Calculated properties

Crystal, Space group, System, Method, Remark, Result
free-standing (110) slab of nonpolar orthorhombic (Pbcn) HfO2 with 4 cation layers, -, "clean slab, indexed to a 4.9 × 5.7 × 5.2 Å bulk cell", PBEsol in Quantum ESPRESSO on r²SCAN+rVV10 geometries, not checked against measurements, specific surface energy (mean of both faces) 1.46 J/m²
tetragonal niobium arsenide, "I4_1md, No. 109", "unsupported (001) film with a thickness of 0.59 nm, made, 4 atomic planes, different top and bottom terminations (top: Nb), ordered array of 8.3 O adatoms per nm² on the upper surface, at 300 K, current flow in the better-conducting in-plane ⟨100⟩ direction", PBEsol + non-self-consistent spin-orbit coupling on rescaled r²SCAN geometries, not checked against measurements, Sharvin conductance per unit width 3.92 G₀/nm; Sharvin conductance per unit area 0.520 ×10¹⁵ S/m²; ballistic conductance per unit area normalised by its bulk value 11.2; σ/σ_bulk in the constant relaxation time approximation with τ = τ_bulk 12.0
tetragonal In4Rb, "I4/mmm, No. 139", r2SCAN-relaxed structure, r²SCAN with spin–orbit coupling + Boltzmann transport with a constant mean free path, the same calculation in r2SCAN missed its lab check; so anisotropic that a polycrystal's value can lie far from the mean, "apparent carrier conc. n_Hall at 295 K (from magnitude of avg. R_H) 2.20 ×10²² cm⁻³; μ_Hall/ℓ (T = 295 K, MFP ℓ in nm) 1.22 cm2/V·s"
alpha-quartz SiO2, P3221, "B on Si's site next to Mg on Si's site, charge 0, spin 1/2, about C1 symmetry, nucleus: Si with 4 O at 1.60 to 1.61 Å, 3.59 Å from the atom with the most spin", hybrid DFT (HSE06), -, net spin within the atom's Voronoi cell 0.000 electrons
polar orthorhombic (Pca21) ZrO2 with Ge on 6.25% of the cation sites, -, "(001) film at -3% biaxial strain, one quasi-random Zr30Ge2O64 cell", DFT (r2SCAN), not checked against measurements, lattice constant a 5.159 Å; unit-cell dimension along the b axis 4.901 Å; c lattice parameter 5.179 Å
amorphous SiBCN with 8 at.% H (Si28B24N54C8H10 model), -, "reaction Si-N + NH3 → Si-NH2 + H-N of one molecule with one Si-N bond, for a single typical 1.74 Å bond, target Si 4-fold coordinated by N, leaving N attached to 1 B and 2 Si at 116° and 121° to the bond", PBE0-D3(BJ) on r²SCAN+rVV10 geometries, the glass is a bond-switching model; this glass's gap and easiest reactions may be those of defects; the attacked bond doesn't fully break, calculated supercell bandgap at the Γ point in the transition state 4.19 eV; calculated Γ-point band gap of the product supercell 4.08 eV
wet-chemical oxidation of the Ge-H bond in a GeH(SiH3)(OH)-H cluster representing SiGe by aqueous HO2⁻, -, "etchant conc. 1 M, 3 added explicit waters, alternate to the lowest path located, single-step oxidation mechanism", r²SCAN-D4/SMD//B3LYP-D4, this method missed its lab check; ωB97M-V's barriers for Ge and SiGe are far above those from measured etch rates, Δ‡G at 25 °C (greatest increase from the reactants or any preceding local minimum) 68.3 kJ/mol
4H-silicon carbide, -, "pair made of a N interstitial defect and an O interstitial defect, 4H polytype, charge -1, on the C site with 4 Si at 1.88 to 1.90 Å, atom: N with 1 C at 1.42 Å and 2 Si at 1.68 to 1.74 Å, part of the defect", PBEsol ΔSCF on r²SCAN geometries, such values missed their lab check, N 1s core-level binding energy shift relative to substitutional N on the C site in charge state +1 -2.54 eV
tetragonal In2Pd8Se, "P4/mmm, No. 123", r2SCAN-relaxed structure, DFT (r2SCAN), -, "resistivity–mean free path product for transport along a, constant-λ approximation 24.8 ×10⁻¹⁶ Ω m²; product of bulk resistivity and electron mean free path for current along c, with constant mean free path 39.0 ×10⁻¹⁶ Ω m²; resistivity times electron mean free path (same λ for all states, from the directional mean of the conductivity) 28.2 ×10⁻¹⁶ Ω m²"
the reaction CH2C(O)O* → CHC(O)O* + H* on Rh(211), -, -, rev-vdW-DF2, this method missed its lab check, reaction barrier measured from the adsorbed reactant 0.75 eV
In-Ga-O in the amorphous phase (In:Ga at. ratio 2:1), -, "O atom (neighbours Ga at 1.89 Å (which has 4 O), Ga at 1.93 Å (4 O), In at 2.17 Å (5 O), In at 2.56 Å (5 O); 1.69 Å from the defect) at an O vacancy (charge +2; the missing O was bonded to 3 In and 1 Ga; nearest metals In at 2.1 Å, Ga at 2.1 Å, In at 2.4 Å, In at 2.7 Å and Ga at 3.1 Å)", r²SCAN ΔSCF, "not checked against measurements; a learned potential made the glass; without the cell's charged background, about 0.2 eV higher per unit of positive charge", "O 1s chemical shift in binding energy, referenced to the average of all O sites in the defect-free film 1.27 eV"
amorphous Ta2O5 with 4.7 OH per 100 Å² of surface, -, "bis(ethylcyclopentadienyl)ruthenium adsorbed on a full inhibitor layer of ethanol (bound by EtOH + OH* → C2H5O* + H2O; 4.7 per nm²), surface cell area 1.27 nm²", transition-state theory on ωB97M-V//r²SCAN+rVV10, not checked against measurements; one patch of a glass that a learned potential made; the slab has a lower form; with estimated vibrations, common logarithm of k_des in s⁻¹ for the molecularly adsorbed species leaving intact at 150 °C 10.8; common logarithm of k_des in s⁻¹ for the molecularly adsorbed species leaving intact at 250 °C 12.2